{"compound": "In₂Ga₃As₅", "space_group": "#160", "system": "(112̄0) surface, 6.2 Å thick film", "method": "DFT-PBEsol", "average nearest-neighbour interatomic distance [Å]": 2.480, "z_max − z_min of the slab's atomic positions [Å]": 4.836, "minimum nearest-neighbour distance [Å]": 2.425}
{"compound": "WSiC₂", "space_group": "#186", "method": "DFT-PBE", "C33 [GPa]": 455.4, "C44 [GPa]": 58.79}
{"compound": "CsLi2Cl3", "space_group": "Cmcm", "system": "Zn substituting for Li, 1 in 8", "method": "DFT-PBEsol", "substitution energy E_sub [eV]": 3.57}
{"compound": "Ag₉InGaBi", "space_group": "#143", "system": "neutral vacant silver site (Va(Ag)) (next to 8 Ag, 1 Bi, 1 Ga and 2 In), 36-atom host supercell, chemical potentials taken from the elemental phases", "method": "r2SCAN+D4", "remark": "doubtful: it includes the strain energy of another functional's geometry", "E_f [eV]": 0.71}
{"compound": "Zn₂SSe", "space_group": "#156", "system": "(112̄0) surface, 5.8 Å thick film", "method": "r2SCAN+D3(BJ)", "E_vac − E_CBM [eV]": 3.25}
{"compound": "WMo", "space_group": "#74", "system": "(010) surface, 6.7 Å thick film", "method": "DFT-PBEsol", "surface energy [J/m^2]": 3.43}
{"compound": "Sn₃SSe₅", "system": "freestanding sheet", "method": "DFT-PBEsol", "remark": "doubtful", "electron band mass [m_e]": 0.32}
{"compound": "geversite (PtSb₂)", "system": "neutral antimony on the platinum site (Sb(Pt)), simulation box of 24 atoms", "method": "DFT-PBE", "N(E) within ~0.4 eV of EF [states/eV per atom]": 0.279}
{"compound": "Mo2TeS3", "space_group": "Cm", "system": "sheet, 2 layers", "method": "PBE+D3(BJ)", "calculated band gap [eV]": 0.54}
{"compound": "ZrRuN₂", "space_group": "#166", "system": "(112̄0) surface, 9.9 Å thick film", "method": "DFT-PBEsol", "remark": "doubtful: it includes the strain energy of another functional's geometry", "surface energy [J/m^2]": 3.13}
{"compound": "NiAs-type CrSb", "space_group": "#194", "method": "DFT-PBE", "remark": "doubtful: a reported test of magnetic order or of stability may not show what is said of it", "net magnetization [μB/atom]": 1.40}
{"compound": "beta-ZrNCl", "system": "freestanding sheet, 1-layer slab", "method": "vdW-DF-cx", "ionization potential (IP) [eV]": 6.71}
{"compound": "Ta2O5", "space_group": "Pbam", "method": "DFT-PBEsol", "unit cell dimension a [Å]": 5.699, "unit-cell parameter b [Å]": 11.96, "lattice constant c [Å]": 3.572}
{"compound": "SnSi₃C₄", "space_group": "#156", "method": "DFT-PBEsol", "unit cell dimension a [Å]": 3.200, "lattice constant c [Å]": 10.55, "calculated density [g/cm^3]": 4.455, "average nearest-neighbour interatomic distance [Å]": 1.911, "minimum nearest-neighbour distance [Å]": 1.856}
{"compound": "Ga₃Al₃AsP₅", "space_group": "#8", "method": "DFT-PBEsol", "remark": "doubtful", "electron band mass [m_e]": 0.35}
{"compound": "HfSiC₂", "space_group": "#160", "system": "(112̄0) surface, 5.0 Å thick film", "method": "GLLB-SC", "calculated band gap [eV]": 0.81}